{"formula": "zinc-blende GaAs", "sg": "F-43m", "case": "interstitial Fe, net spin 4 μB at charge +2 and 3 μB at charge +1, in a metastable form at charge +1", "xc": "HISS", "total mass-weighted distortion ΔQ (+2/+1) [amu^½ Å]": 2.01, "ΔR_max between charge states +2 and +1 [angstrom]": 0.13}
{"formula": "GaN", "case": "Sn atom occupying a Ga lattice site adjacent to interstitial H, spin magnetic moments of 1 and 0 μB in charge states +1 and 0, respectively, metastable in charge state 0", "xc": "DFT-r2SCAN", "remark": "one charge is never the lowest (negative U)", "total mass-weighted distortion ΔQ (+1/0) [amu^½ Å]": 2.09, "ΔR_max between charge states +1 and 0 [angstrom]": 0.28}
{"formula": "RhF6 on Al/Rh-terminated RhAl(110) in the presence of preadsorbed rhodium (15.8 × 10¹⁴ atoms/cm²)", "case": "surface cell area 1.01 nm²", "xc": "RPBE//rev-vdW-DF2", "remark": "the same calculation in rev-vdW-DF2 missed its lab check on clean surfaces; the surface itself rearranges; the program warned about an electronic state", "E_ad (negative = bound) [eV]": -3.18}
{"formula": "cubic InP", "sg": "F-43m, no. 216", "case": "Si dopant on the P sublattice at the In-core Lomer dislocation (pure edge), Burgers vector 1/2⟨110⟩, line along ⟨110⟩, glide plane (001), core structure: 5/7 ring, one defect per 16.7 Å of line", "xc": "DFT-r2SCAN", "remark": "not checked against measurements; the crystal between the cell's cores is strongly sheared", "0/-1 charge-state transition energy in the bulk crystal, away from the dislocation, referenced to the bulk valence band edge [eV]": 0.08}
{"formula": "an O vacancy with added Cl near the interface of Al2O3 on cation-terminated In0.5Ga0.5As(001)", "case": "0.1 Å into the In0.5Ga0.5As from interface 1, the upper cation-terminated (001) face of In0.5Ga0.5As against Al2O3", "xc": "HISS", "remark": "one site in one model; a metastable level in HSE06; includes a wider rearrangement of the stack; its depth differs with its charge; the same calculation in HSE06 missed its lab check", "defect transition level (0/-1) above E_V of In0.5Ga0.5As [eV]": 0.20}
{"formula": "(011)-twinned MnP-type NiSi with Si replaced by Zn at the twin boundary", "case": "number of solute atoms per unit GB area = 1.51 nm⁻²", "xc": "PBEsol + Landauer transport", "remark": "the same calculation in r2SCAN missed its lab check on pure metals' clean boundaries; the solute hardly binds there; the solute's site lies off the boundary plane; may not be converged", "ΔRA relative to the clean boundary [fΩ m²]": 0.39, "ASR (area-specific resistance) [fΩ m²]": 2.17, "average electron reflection coefficient [%]": 55.3, "Landauer G/A [×10¹⁵ S/m²]": 0.2546}
{"formula": "W_Hf defect near the interface between amorphous HfO2 and the amorphous SiO2 beneath it", "case": "interface 2, depth 0.3 Å into a-HfO2, 7 oxygen neighbors", "xc": "DFT-HSE06", "remark": "one site in one model; this method missed its lab check", "thermodynamic transition level ε(0/-1) relative to the valence band maximum of amorphous HfO2 [eV]": 4.06, "E_CBM(a-HfO2) − ε(0/-1) [eV]": 1.49, "thermodynamic transition level ε(0/-1) relative to the valence band maximum of amorphous SiO2 [eV]": 4.53, "E_CBM(a-SiO2) − ε(0/-1) [eV]": 2.94}
{"formula": "tetragonal GeO2", "case": "Mn atom occupying a Ge lattice site, charge 0, spin 3/2, about D2h symmetry, nucleus: Ge with 6 O at 1.87 to 1.91 Å, 3.43 Å from the atom with the most spin, mean of 4 alike", "xc": "DD-PBE0 on HSE06 geometries", "germanium-73 quadrupole coupling constant (QCC) [MHz]": 17.8, "local spin population from Voronoi analysis [electrons]": 0.002}
{"formula": "ordered Hf0.5Zr0.5O2", "sg": "Pc, no. 7", "case": "Sr atom occupying a Hf lattice site adjacent to interstitial H, polar orthorhombic phase, Hf and Zr in alternate (001) planes, charge 0, spin 1/2, about C1 symmetry, nucleus: Zr with 7 O at 2.02 to 2.29 Å, 4.02 Å from the atom with the most spin", "xc": "PBEsol on HSE06 geometries", "remark": "this charge is never the stable one; the isotropic part is numerically unsure by about 3 MHz; the isotropic part lacks core polarization", "⁹¹Zr isotropic hyperfine coupling constant [MHz]": -11.6}
{"formula": "aqueous Ge–Si oxidation reaction between H2O2 and the Ge(SiH3)(OH)2–SiH3 molecular cluster model of SiGe", "case": "stepwise oxidation, etchant concentration 1 mol/L, no extra explicit H2O", "xc": "PBE0-D3(BJ)/SMD//B3LYP-D4", "remark": "this method missed its lab check", "I3 Gibbs energy relative to the reactant asymptote, bond broken with nothing substituted in its place, 25 °C [kJ mol⁻¹]": 47.4, "Gibbs energy of the fourth transition state relative to the separated reactants (Ge-O forms, O-O breaks and H transfer, 25 °C) [kJ/mol]": 88.0, "G(product complex) − G(separated reactants) at 25 °C [kJ mol⁻¹]": -429.1}
{"formula": "hydroxylated α-cristobalite SiO2(101) (single silanols, 4.9 OH/nm²)", "case": "O atom (in C13H17O4Zr; bonded to 2 O) of the adsorbed product of the step O-Zr(MeCp)2(OMe)* + O3 → O-Zr(MeCp)(OMe)(MeCpO3)* (earlier: Zr(MeCp)2Me(OMe) binds at O-H and loses Me as CH4), surface concentration Γ = 0.61 nm⁻²", "xc": "r²SCAN ΔSCF on r²SCAN+rVV10 geometries", "remark": "not checked against measurements; the product may have lower forms; less sure, as electrons probably drifted into a level that the hole pulls down", "core-level O 1s binding-energy shift relative to O bonded to 2 O in gaseous O3 [eV]": -6.95, "final-state shift ΔE_f of the O 1s level relative to O bonded to 2 O in gaseous O3 [eV]": -2.62}
{"formula": "Mn at the coincidence interface of Ir(111) with N-terminated wurtzite AlN(000-1)", "case": "one solute atom per 0.77 nm², matched at 4:3 surface cells, rotated by 30°, AlN strained by 1% and 1%", "xc": "DFT-r2SCAN", "remark": "not checked against measurements; an idealized interface, with no sites tried inside the AlN", "segregation energy at the most stable site, relative to a substitutional site in bulk Ir (negative = favorable segregation) [eV]": -0.51}
{"formula": "zinc-blende Si0.5Ge0.5", "case": "Ni atom occupying a Si lattice site, chemically ordered alloy, most stable configuration at every charge state", "xc": "DD-r²SCAN", "remark": "the same atoms are lower as another defect; the spin is unsure; not checked against measurements", "lowest principal elastic dipole moment at charge 0 (positive sign: defect expands the lattice) [eV]": -6.5, "intermediate eigenvalue of the elastic dipole tensor in charge state 0 (positive for lattice expansion) [eV]": -0.1, "elastic dipole tensor, max. principal value (q = 0, > 0 for expansion) [eV]": -0.1}
{"formula": "Si-rich hydrogenated amorphous silicon nitride (a-SiN:H, 13 at.% H, Si52N56H16 supercell)", "case": "one NH3 molecule, at the limiting aperture of a single model cell, centered 1.74 Å from the closest atom of the undeformed glass, with a nearest contact of 1.57 Å from diffusant H to network N", "xc": "rev-vdW-DF2 on r²SCAN+rVV10 geometries", "remark": "not checked against measurements; the glass is a bond-switching model; for the intact gas, which may also react with the glass; the gas reacts beyond the saddle; a lower path may be missing", "gas permeation barrier, taken as the maximum insertion energy along the easiest path through the glass with respect to the free gas [eV]": 4.30, "E_a for diffusion (highest transition state on the easiest route through the glass vs. the most stable site) [eV]": 4.82}
{"formula": "amorphous multicomponent oxide with In, Ga and Zn cations in a mole ratio of 3:1:1", "case": "In atom (neighbours O at 2.08, 2.12, 2.14, 2.15 and 2.22 Å; nearest metal Zn at 3.27 Å; 2.44 Å from the defect) at an O vacancy (charge +2; the missing O was bonded to 3 In; nearest metals In at 2.4 Å, In at 2.5 Å, In at 3.0 Å, Zn at 3.1 Å and In at 3.2 Å)", "xc": "LAK ΔSCF on r²SCAN geometries", "remark": "not checked against measurements; a learned potential made the glass; without the cell's charged background, about 0.2 eV higher per unit of positive charge", "ΔE_B(In 3d) with respect to the pristine-film In average [eV]": 0.33}
{"formula": "Ia-3 In2O3 with 4.8×10²⁰ Zr atoms/cm³ occupying 1.56% of the In positions", "case": "ordered neutral dopants, site CN = 6 (O neighbors), undoped-host lattice (r2SCAN), site sym. 2, w/o SOC", "xc": "LAK on r²SCAN geometries", "remark": "not checked against measurements; another form is close in energy, and other methods may prefer it", "M_rms·V_cell for dopant scattering of electrons (q = 0.54 Å⁻¹, states 0.99 eV from E_c) [eV Å³]": 53}